densified SiO₂ glass, reaction Si-O + HCl → Si-Cl + H-O of one molecule with one Si-O bond, at the bond with the lowest TS energy found by r2SCAN on r2SCAN+rVV10 geometries (remark: barely checked against measurements; the glass is a bond-switching model; probably about 0.2 eV too low, to judge by coupled cluster on molecules; a higher saddle may lie on the way) → barrier height from the molecule's lowest-energy configuration adjacent to the bond 0.63 eV